Calculated properties

r2SCAN+rVV10 on r2SCAN geometries run on hexagonal Ru (P6₃/mmc, hexagonal), decohesion at a (0001) layer of copper atoms substituting for ruthenium, 15.79 Cu per nm² or 1 per primitive cell of the plane, neutral cell, cut between atomic planes 2.13 Å apart (remark: not checked against measurements) finished: change in the rigid work of separation per Cu atom (from the pure crystal's) = -0.82 eV, peak traction (in rigid separation, estimated at r2SCAN's peak opening) = 28.4 GPa, relative change in the peak traction (from the pure crystal's, estimated at r2SCAN's peak opening) = -30.8 %